First-principles data

A (100) film of TaTiSi2 (about 10 Å thick (on the ordered crystal's own axes)) was studied in PBE+rVV10L, where its density of states within about 0.2 eV of the Fermi level equals 0.627 states/eV per atom.
Within RPBE, PdNiGeSi (space group Pmn21) is found to have a density of states within about 0.2 eV of the Fermi level of 0.278 states/eV per atom.
Within GGA-PBEsol, CoNiS2 (space group P-3m1) is found to have a density of states within about 0.2 eV of the Fermi level of 0.862 states/eV per atom and a mean Fermi velocity of 3.100 10⁵ m/s.
a (100)-oriented CaGa3Si surface (space group I4mm) (d_slab = 4.5 Å) was studied in GGA-PBE, where its density of states within about 0.2 eV of the Fermi level equals 0.572 states/eV per atom.
Within DFT-LDA, the (11-20) surface of TlPb (space group R-3m) (10.3 Å film) is found to have a density of states within about 0.2 eV of the Fermi level of 0.416 states/eV per atom.
In2AsBi (space group P4mm) was studied in PBEsol+D3, where its density of states within about 0.2 eV of the Fermi level equals 0.267 states/eV per atom and its mean Fermi velocity equals 5.432 10⁵ m/s.
Within r²SCAN, the (100) surface of Hf3NbN4 (space group C2/m) (5.2 Å film) is found to have a density of states within about 0.2 eV of the Fermi level of 0.714 states/eV per atom.
Ti2MnCo (space group P4/mmm) was studied in GGA-PBE (remark: doubtful), where its density of states within about 0.2 eV of the Fermi level equals 0.469 states/eV per atom and its spin polarisation near the Fermi level equals 12.36 %.
A 2D sheet of BrHg2P (space group R3m) (1 monolayer) was studied in PBE+D3(BJ), where its density of states within about 0.2 eV of the Fermi level equals 0.118 states/eV per atom.
Within WC, a (001)-oriented bcc elemental potassium surface (d_slab = 10.4 Å) (remark: doubtful: the k-mesh, or the interpolation on it, may be too coarse) is found to have a density of states within about 0.2 eV of the Fermi level of 1.075 states/eV per atom.
A (001) thin film of titanium (thickness of about 12 Å, with substitution of the outermost Ti by Fe) was studied in GGA-PBEsol, where its density of states within about 0.2 eV of the Fermi level equals 1.772 states/eV per atom, its spin polarisation near the Fermi level equals -51.00 % and its largest spin moment on one atom equals 2.435 μB.
Within r²SCAN+D3(BJ), a (11-20)-oriented CuSe2Zn surface (space group R3m) (d_slab = 7.9 Å) is found to have a density of states within about 0.2 eV of the Fermi level of 0.571 states/eV per atom.
a (111)-oriented face-centered cubic palladium surface (d_slab = 11.4 Å) was studied in GGA-PBEsol, where its density of states within about 0.2 eV of the Fermi level equals 2.346 states/eV per atom.
a (010)-oriented C2HfTi surface (space group Pmmn) (d_slab = 9.1 Å) was studied in GGA-PBE, where its density of states within about 0.2 eV of the Fermi level equals 0.157 states/eV per atom.
The (111) surface of fluorite-type CoSi2 (space group Fm-3m) (9.2 Å film) was studied in r²SCAN, where its density of states within about 0.2 eV of the Fermi level equals 0.683 states/eV per atom.
Within GGA-PBE, a sheet of GeSe2 (space group P-3m1) (2 layers) is found to have a density of states within about 0.2 eV of the Fermi level of 0.263 states/eV per atom.
Within GGA-PBEsol, a (10-11) thin film of Ga2La (thickness of about 9 Å, with substitution of the outermost Ga by Pd) is found to have a density of states within about 0.2 eV of the Fermi level of 0.874 states/eV per atom.
a (11-20)-oriented BiPd surface (space group P63/mmc) (d_slab = 8.6 Å) was studied in GGA-PBE, where its density of states within about 0.2 eV of the Fermi level equals 0.545 states/eV per atom.
a (101)-oriented dizirconium silicide surface (space group I4/mcm) (d_slab = 10.3 Å) was studied in vdW-DF-cx, where its density of states within about 0.2 eV of the Fermi level equals 0.768 states/eV per atom.
PtSSe3V (space group Pm) was studied in PBE+D3(BJ) (remark: doubtful), where its density of states within about 0.2 eV of the Fermi level equals 0.307 states/eV per atom and its spin polarisation near the Fermi level equals 54.38 %.
Within GGA-PBEsol, a (10-10)-oriented CdNiSn2 surface (space group P-3m1) (d_slab = 7.3 Å) is found to have a density of states within about 0.2 eV of the Fermi level of 0.559 states/eV per atom.
A (100) thin film of Ge2MoSi2W (slab thickness of about 8 Å, indexed in the ordered cell, Ge atoms nearest the surface replaced with V) was studied in GGA-PBE, where its density of states within about 0.2 eV of the Fermi level equals 0.778 states/eV per atom, its spin polarisation near the Fermi level equals 19.87 % and its largest spin moment on one atom equals 0.929 μB.
a (110)-oriented Co2PdPt surface (space group Pmmm) (d_slab = 4.4 Å) was studied in GGA-PBEsol, where its density of states within about 0.2 eV of the Fermi level equals 1.384 states/eV per atom, its spin polarisation near the Fermi level equals -72.46 % and its largest spin moment on one atom equals 2.017 μB.
Within GGA-PBE, a (110)-oriented face-centered cubic elemental ruthenium surface (d_slab = 5.4 Å) is found to have a density of states within about 0.2 eV of the Fermi level of 1.450 states/eV per atom.